DFT results

According to rev-vdW-DF2, the surface reaction MoO$_2$Cl$_2$(ads) → MoOCl$_2$(ads) + O(ads) on the Mo/N-terminated (001) plane of β-Mo$_2$N (remark: it probably has a faster way to split) has a Mo-O bond length in the transition state (breaking bond) of 3.31 Å, a magnitude of the imaginary vibrational wavenumber at the saddle point, slab kept rigid of 96 cm^-1, a Q$_{ads}$^TS (Bader, net) of -1.81 e and a ΔE$_{ZPE}$‡ for the forward reaction of -0.04 eV.

According to rev-vdW-DF2, the reaction of adsorbed MoO(OH) with adsorbed H to form adsorbed MoO and adsorbed H$_2$O on the Si-terminated (110) facet of Mo$_3$Si (remark: the saddle is only one stage's, and another may be higher; DFT didn't follow the whole path) has a Mo-O bond length in the transition state (breaking bond) of 2.06 Å, an O-H bond length in the transition state (forming bond) of 1.33 Å, a magnitude of the imaginary vibrational wavenumber at the saddle point, slab kept rigid of 1351 cm^-1, a Q$_{ads}$^TS (Bader, net) of -0.71 e and a ΔE$_{ZPE}$‡ for the forward reaction of -0.09 eV.

According to rev-vdW-DF2, the elementary step MoOF* → MoF* + O* on N-covered Mo(110) with 7.1 preadsorbed N atoms per nm² (supercell area of 1.12 nm²) (remark: the barrier may be too high, as the path starts above the reactants' lowest state; the saddle has no imaginary mode on a rigid slab) has a Mo-O bond length in the transition state (breaking bond) of 2.59 Å, a Q$_{ads}$^TS (Bader, net) of -0.15 e and a ΔE$_{ZPE}$‡ for the forward reaction of 0.00 eV.

At the rev-vdW-DF2 level, MoOCl$_4$* → MoCl$_4$* + O* on the Si-terminated Mo$_5$Si$_3$(110) surface (remark: it probably has a faster way to split; further bonds break past the saddle) shows a Mo-O bond length in the transition state (breaking bond) of 2.34 Å, a magnitude of the imaginary vibrational wavenumber at the saddle point, slab kept rigid of 187 cm^-1, a Q$_{ads}$^TS (Bader, net) of -2.44 e and a ΔE$_{ZPE}$‡ for the forward reaction of -0.02 eV.

At the rev-vdW-DF2 level, MoO* dissociation into Mo* and O* on the Si-terminated (10$\bar{1}$1) surface of hexagonal MoSi$_2$ (remark: the saddle has no imaginary mode on a rigid slab; the barrier may be far too high, as the path may not begin at the reactant's lowest pose) shows a Mo-O bond length in the transition state (breaking bond) of 2.91 Å, a Q$_{ads}$^TS (Bader, net) of -1.29 e and a ΔE$_{ZPE}$‡ for the forward reaction of -0.01 eV.